B–O bond scission via acidic hydrolysis with H₃O⁺(aq) in the B(OH)₂–OSi(OH)₃ cluster model of borosilicate glass, 1 further explicit water, etchant at 1 mol/L, associative path by PBE0-D3(BJ)/SMD//B3LYP-D4 (remark: this method missed its lab check; in ωB97M-V/SMD it lies below a neighboring minimum, so is no barrier from that side; with so few waters the separated reactants lie too high, so the etchant seems too reactive) → Gibbs energy of the second transition state relative to the separated reactants (H transfer, 25 °C) 68.4 kJ/mol
In-P bond-breaking step in wet etching of InP (modeled by the In(OH)₂(H₂O)-PH₂ cluster) by liquid water, 4 further explicit waters, in pure water, hydrolysis by ωB97M-V/SMD//B3LYP-D4 (remark: this method missed its lab check; no saddle was found, so a constrained structure stands in for it; includes the metal's uptake of water; the metal may hold too few waters) → Gibbs energy of the second transition state relative to the separated reactants (In-P breaks, 25 °C) 106.8 kJ/mol
Ga-As bond breaking by OH⁻(aq) in GaAs modeled as a Ga(OH)₂(H₂O)-AsH₂ cluster, 1 further explicit water, etchant at 1 mol/L, hydrolysis by ωB97M-V/C-PCM//B3LYP-D4 (remark: this method missed its lab check; in ωB97M-V/SMD it lies below a neighboring minimum, so is no barrier from that side; includes the metal's uptake of water; the metal may hold too few waters; with so few waters the separated reactants lie too high, so the etchant seems too reactive) → Gibbs energy of the second transition state relative to the separated reactants (H transfer, 25 °C) -29.8 kJ/mol
Si-O bond-breaking step in wet etching of SiO₂ (modeled by the Si(OH)₂F-OSiH₃ cluster) by liquid water, 3 further explicit waters, in pure water, associative path by LC-ωPBE-D3(BJ)/SMD//B3LYP-D4 (remark: this method missed its lab check; in ωB97M-V/SMD it lies below a neighboring minimum, so is no barrier from that side) → Gibbs energy of the second transition state relative to the separated reactants (H transfer, 25 °C) 44.6 kJ/mol
F⁻ attack on SiH₃-Br in water with cleavage of the Si–Br bond, 3 further explicit waters, etchant at 1 mol/L, associative path by DLPNO-CCSD(T)/CBS//B3LYP-D4 plus ωB97M-V/SMD solvation (remark: this method missed its lab check; no saddle was found, so a constrained structure stands in for it) → Gibbs energy of the second transition state relative to the separated reactants (Si-Br breaks, 25 °C) -24.6 kJ/mol
Si-Ge bond breaking by OH⁻(aq) in SiGe modeled as a SiH₂(GeH₃)-GeH₃ cluster, 3 further explicit waters, etchant at 1 mol/L, associative path by DLPNO-CCSD(T)/CBS//B3LYP-D4 plus ωB97M-V/SMD solvation (remark: this method missed its lab check; no saddle was found, so a constrained structure stands in for it; in ωB97M-V/SMD it lies below a neighboring minimum, so is no barrier from that side) → Gibbs energy of the second transition state relative to the separated reactants (Si-Ge breaks, 25 °C) 28.6 kJ/mol
the aqueous cleavage of the Si-N bond of Si(NH2)2F-NHSiH3 (a cluster model of silicon nitride) by HF2⁻, 1 further explicit water, etchant at 1 mol/L, associative path by PBE0-D3(BJ)/SMD//B3LYP-D4 (remark: this method missed its lab check; in ωB97M-V/SMD it lies below a neighboring minimum, so is no barrier from that side; with so few waters the separated reactants lie too high, so the etchant seems too reactive) → Gibbs energy of the second transition state relative to the separated reactants (2 H transfers, 25 °C) 14.0 kJ/mol, Gibbs energy of the fourth transition state relative to the separated reactants (H transfer, 25 °C) 25.1 kJ/mol, Gibbs energy of the sixth transition state relative to the separated reactants (Si-N breaks, 25 °C) 39.2 kJ/mol
Si-N cleavage reaction in silicon nitride wet etching by aqueous HF₂⁻ (model cluster Si(NH₂)(OH)₂-NHSiH₃), 3 further explicit waters, etchant at 1 mol/L, associative path by r2SCAN-D4/SMD//B3LYP-D4 (remark: this method missed its lab check; in ωB97M-V/SMD it lies below a neighboring minimum, so is no barrier from that side) → Gibbs energy of the second transition state relative to the separated reactants (H transfer, 25 °C) 5.3 kJ/mol, Gibbs energy of the third transition state relative to the separated reactants (H transfer, 25 °C) 4.7 kJ/mol
breaking of the gallium–oxygen bond by HCl in water in the Ga(OH)₂(H₂O)–OIn(OH)₂(H₂O) cluster model of indium, gallium, zinc or tin oxide (for example IGZO or ITO), 3 further explicit waters, etchant at 1 mol/L, its parts already together, a path on which the metal first binds the new group by LC-ωPBE-D3(BJ)/SMD//B3LYP-D4 (remark: this method missed its lab check; in ωB97M-V/SMD it lies below a neighboring minimum, so is no barrier from that side; includes the metal's uptake of water; the metal may hold too few waters; forms with a further bridge, which can be much lower, were left out) → Gibbs energy of the second transition state relative to the separated reactants (Ga-O breaks, 25 °C) -56.5 kJ/mol
GeH(SiH₃)₂-SiH₃ + HO₂⁻ reaction in aqueous solution (Ge–Si bond oxidation, SiGe cluster model), 3 further explicit waters, etchant at 1 mol/L, multistep oxidation by ωB97M-V/SMD//B3LYP-D4 (remark: this method missed its lab check; no saddle was found, so a constrained structure stands in for it) → Gibbs energy of the second transition state relative to the separated reactants (Ge-Si breaks, 25 °C) 12.1 kJ/mol
borosilicate glass B-O scission by H₃PO₄ (aqueous, cluster model BF₂-OSi(OH)₃), 3 further explicit waters, etchant at 1 mol/L, associative path by r2SCAN-D4/SMD//B3LYP-D4 (remark: this method missed its lab check; in ωB97M-V/SMD it lies below a neighboring minimum, so is no barrier from that side) → Gibbs energy of the second transition state relative to the separated reactants (2 H transfers, 25 °C) -26.3 kJ/mol
F⁻-assisted Si–Ge bond oxidation by H₂O₂ in water for the Si(GeH₃)(OH)₂-GeH₃ cluster model of SiGe, 3 further explicit waters, etchant at 1 mol/L, its parts already together, multistep oxidation by ωB97M-V/C-PCM//B3LYP-D4 (remark: this method missed its lab check; the vibrations don't confirm a saddle) → Gibbs energy of the second transition state relative to the separated reactants (Si-Ge breaks, 25 °C) 13.9 kJ/mol